First-principles data

Formula	Method	Remark	Phonon-limited resistivity at 295 K [μΩ cm]	Phonon-limited resistivity at 373 K [μΩ cm]	Phonon-limited resistivity at 673 K [μΩ cm]
Heusler ScNi2Ga	PBEsol + Boltzmann transport	the same calculation in r2SCAN missed its lab check; the phonons aren't converged	19.4	24.6	44.2